{"compound": "orthorhombic Nb6CrRu5", "space_group": "Cmmm", "system": "99Ru Mössbauer spectrum", "method": "DFT-r2SCAN", "site-averaged isomer shift δ_IS (rel. to Ru metal) [mm/s]": 0.04}